First-principles data

* CaPr2YZn2 (P4/mmm): DFT-r2SCAN maximum zone-center phonon frequency without the nonanalytic correction 142 cm-1, lowest optical phonon frequency 51 cm-1, frequency of Ca vibrating in phase with its periodic images 95 cm-1
* monoclinic ZnAg2SiO4 (P21): r2SCAN, averaged at 300 K, over all directions average hole effective mass 3.71 m_0
* monoclinic ordered HfTe0.75Se1.25 (Pm): DFT-r2SCAN crystallographic density Dx 7.08 g cm⁻³, formation energy with respect to competing phases 5 meV per atom
* orthorhombic VSi2 (vanadium disilicide) (F222), (011) slab: DFT-r2SCAN work function 4.35 eV; vs experimental value: VSi2 (P6222): work function 3.2 eV (298 K)
* triclinic As2O2Se (P1): r2SCAN+rVV10 magnetic moment per atom 0.00 μB/atom
* rhombohedral Mg2B2O (R-3m), spin-orbit: if heavy: DFT-r2SCAN logarithmic moment ω_log of the Eliashberg spectral function at the r2SCAN level, after any spin-orbit correction 59.7 meV, clean-limit London penetration depth (r2SCAN, with any spin-orbit correction) 70 nm, r2SCAN superconducting coherence length in the clean limit, including any spin-orbit correction 38 nm, relative spread of the superconducting gap over the Fermi surface (r2SCAN, with any SOC correction) 171 %, λ⟨ω²⟩ (r2SCAN, with any SOC correction) 2938 meV²
* triclinic V2TiO7 (P1): r2SCAN+U, harmonic lowest ω_opt(Γ) (r2SCAN+U, < 0 if imaginary) 62 cm-1, highest zone-centre mode frequency from r²SCAN+U, neglecting LO–TO splitting 1063 cm-1, minimum phonon frequency over cell-doubling q-points calculated with r2SCAN+U (negative values indicate imaginary modes) 24 cm-1, largest imaginary phonon frequency (r2SCAN+U, reported as negative, 0 if none) 0 cm-1, highest r2SCAN+U phonon frequency 1064 cm-1, centroid of the r2SCAN+U phonon DOS 402 cm-1
* rhombohedral TiZr2Lu5N8 (R-3m): DFT-r2SCAN reflectivity difference ΔR between polarisations at λ = 555 nm 8 points